crystal	space group	functional	computed Eg (direct) [eV]
Sr2ZrTeO6	C2/m	HSE	2.84